- NiAl (Pm-3m), step along [1-10] on the (110) surface, unreconstructed, one layer high, from the vicinal (3 3 -1) surface with terraces 8.6 Å wide, second lowest-energy edge termination in PBEsol at midway chemical potentials, whose least coordinated atom is Ni with 7 neighbours, with 0.5 fewer Al atoms per period than the crystal and its terraces would have: r²SCAN+rVV10 on rescaled PBEsol geometries (remark: this method missed its lab check) formation energy per step period at the center of the chemical potential range bounded by the pure elements 977 meV, step energy per unit length at chemical potentials midway between the pure-element limits 241.7 meV/Å, nickel-rich step-edge formation energy per repeat (μ_Ni at its pure-element value) 632 meV, aluminum-rich step-edge formation energy per repeat (μ_Al at its pure-element value) 1321 meV
- NiSi2, B step (close-packed, with a triangular microfacet) on the (111) surface, fluorite structure, unreconstructed, terrace ending in a whole Si-Ni-Si layer, one layer high, from the vicinal (331) surface with terraces 7.7 Å wide, lowest-energy edge termination in PBEsol at midway chemical potentials, whose least coordinated atom is Ni with 6 neighbours, stoichiometric: r²SCAN+rVV10 on rescaled PBEsol geometries (remark: this method missed its lab check) energy to form one repeat length of step edge 416 meV, E_step per unit length 109.4 meV/Å